DFT results

- Co4LiZnGe2 (P4/mmm, #123): BEEF-vdW (remark: doubtful: it includes the strain energy of another functional's geometry) energy of mixing from Co2ZnGe and Co2LiGe in the P4/mmm structure -40.91 meV/atom